crystal  system  theory  remark  nearest-neighbor Pt-O distance (charge state +6) [Å]  Pt dopant offset from the lattice site at q = +6 [Å]  nearest-neighbor Pt-O distance (charge state +5) [Å]  Pt dopant offset from the lattice site at q = +5 [Å]  nearest-neighbor Pt-O distance (charge state +1) [Å]  Pt dopant offset from the lattice site at q = +1 [Å]
tetragonal BaTiO3  Pt_Ba defect  r²SCAN  the perfect host is probably unstable at 0 K  1.94  0.88  1.95  0.87  1.94  1.45